With LDA, we obtain for wurtzite GaN alloyed with Y at 16.7% of the cation sites ((0001) film, 0% epitaxial strain, one Ga40Y8N48 SQS supercell) (remark: not checked against measurements) an electromechanical coupling kt² of 5.9 %. With r2SCAN+rVV10, we obtain for wurtzite Al0.75Sc0.25N with substitutional Si (2.08% of cations) and substitutional C (2.08% of anions) (cell and ions relaxed to zero stress, single Al35Sc12SiCN47 SQS cell) (remark: this method missed its lab check) an electromechanical coupling kt² of 16.8 %. With HSE, we obtain for the wurtzite polymorph of Al0.67Sc0.33N with As substituting for 2.08 of every 100 anions (cell and ions relaxed to zero stress, single Al32Sc16N47As SQS cell) (remark: the same calculation in r2SCAN+rVV10 missed its lab check) an electromechanical coupling kt² of 18.6 %. Calculations on wurtzite AlN alloyed with Y at 16.7% of the cation sites ((0001) film, +3% epitaxial strain, one Al40Y8N48 SQS supercell) with GGA-PBEsol (remark: the same calculation in r2SCAN+rVV10 missed its lab check) yield an electromechanical coupling kt² of 20.3 %.